Compound, Method, Valence offset (film less substrate) [eV], Conduction offset (film less substrate) [eV]
Fm-3m MgS(100) on I4/mmm Ca2ZnN2(001), r²SCAN+rVV10 with HSE06 band edges, -0.223, 2.01
cubic LiCl(100) grown on cubic MgTe2(100), r²SCAN+rVV10 with HSE06 band edges, -2.18, 3.97
B1 NaI(100) grown on cubic PbTe(100), r²SCAN+rVV10 with HSE06 band edges, -1.77, 2.31
P63mc BeO(10-10) on P-3c1 Mg4Ta2O9(0001), r²SCAN+rVV10 with HSE06 band edges, -0.764, 2.94
cubic CaF2(110) grown on cubic GaP(110), r²SCAN+rVV10 with HSE06 band edges, -5.72, 1.56
I41/a SrAu2O4(112) on P63mc CdSe(10-10), r²SCAN+rVV10 with HSE06 band edges, -1.01, 0.657
Fm-3m NaCl(110) on Fd-3m La2Hf2O7(110), r²SCAN+rVV10 with HSE06 band edges, -0.556, 0.225
P63/m Ba4Ta2O9(0001) on R-3m Bi2Te3(0001), r²SCAN+rVV10 with HSE06 band edges, 0.272, 5.61